Simulation summary

## bare bixbyite In2O3(111), F atom (in F5Mo; bonded to Mo, and to In of the surface; F-Mo 1.93 Å, F-surface In 2.30 Å; one of 2 alike) of reacted MoF6 (split into F5MoO (with O from the slab, on In) and F (on In)), coverage 0.56 per nm²
r2SCAN+rVV10 results
remark: other products may be lower
height h above the top non-H atom of the adsorbate-free slab: 1.1 angstrom

## clean Pd(111), C atom (bonded to O and 2 C, and to Pd of the surface; C-O 1.33 Å, C-C 1.47 to 1.53 Å, C-surface Pd 2.12 Å) of intact adsorbed hexafluoroacetylacetone (enol), coverage = 0.95/nm2
r2SCAN+rVV10 results
height h above the top non-H atom of the adsorbate-free slab: 2.1 angstrom

## p(2×2) asymmetric-dimer phase of clean Si0.5Ge0.5(100), F atom (bonded to Si of the surface; F-surface Si 1.61 Å) of reacted ClF3 (split into Cl (on Ge) and 3 × F (on Si)), coverage = 0.82/nm2
r2SCAN+rVV10 results
remark: one random arrangement of the alloy; other products may be lower
height h above the top non-H atom of the adsorbate-free slab: 1.0 angstrom

## clean Pt(111), C atom (in C5O5W; bonded to O and W; C-O 1.13 Å, C-W 2.04 Å) of the adsorbed product of the step W(CO)6 → W(CO)5* + CO*, coverage = 0.94/nm2
r2SCAN+rVV10 results
remark: the program warned about the relaxation's electronic state; the product may have lower forms
height h above the top non-H atom of the adsorbate-free slab: 4.1 angstrom

## clean Ru(0001), C atom (bonded to O and 2 C, and to Ru of the surface; C-O 1.39 Å, C-C 1.46 to 1.51 Å, C-surface Ru 2.32 Å; one of 2 alike) of intact adsorbed Ru(acac)3, coverage = 0.63/nm2
r2SCAN+rVV10 results
remark: partly dissociated, with a bond stretched by over 18%
height h above the top non-H atom of the adsorbate-free slab: 2.1 angstrom

## bare monoclinic ZrO2(-111), F atom (in F3S; bonded to S, and to Zr of the surface; F-S 1.86 Å, F-surface Zr 2.29 Å) of reacted SF4 (split into F3S (on O and Zr) and F (on Zr)), coverage 0.75 per nm²
r2SCAN+rVV10 results
remark: other products may be lower
height h above the top non-H atom of the adsorbate-free slab: 1.1 angstrom

## OH-terminated α-cristobalite SiO2(101) bearing 4.9 single Si–OH groups per square nanometer, Cl atom (in Cl3HW; bonded to W; Cl-W 2.32 Å; one of 2 alike) of the adsorbed product of the step O-WCl4* + AlHMe2 → O-WHCl3* + AlMe2Cl (earlier: WCl5 binds at O-H and loses Cl as HCl), coverage = 0.61/nm2
r2SCAN+rVV10 results
remark: the product may have lower forms
height h above the top non-H atom of the adsorbate-free slab: 1.2 angstrom

## bare (0001) β-Si3N4, O atom (bonded to C, and to Si of the surface; O-C 1.33 Å, O-surface Si 1.71 Å; one of 2 alike) of intact adsorbed dicobalt hexacarbonyl tert-butylacetylene, coverage = 0.67/nm2
r2SCAN+rVV10 results
remark: the surface is metastable, as it has a lower form; partly dissociated, with a bond stretched by over 18%; at best metastable, as a reacted form is lower; a bond of the surface opens
height h above the top non-H atom of the adsorbate-free slab: 1.0 angstrom

## clean W(110), F atom (bonded to W; F-W 1.84 Å; one of 2 alike) of intact adsorbed WF6, coverage = 0.88/nm2
r2SCAN+rVV10 results
remark: at best metastable, as a reacted form is lower
height h above the top non-H atom of the adsorbate-free slab: 3.5 angstrom

## bare C54-TiSi2(001), C atom (in C6MoO5; bonded to O and Mo; C-O 1.18 Å, C-Mo 2.02 Å) of reacted Mo(CO)6 (split into C6MoO5 (on Si and Ti) and O (on Si and Ti)), coverage 0.64 per nm²
r2SCAN+rVV10 results
remark: the thin slab distorts; the surface is metastable, as it has a lower form; other products may be lower
height h above the top non-H atom of the adsorbate-free slab: 2.6 angstrom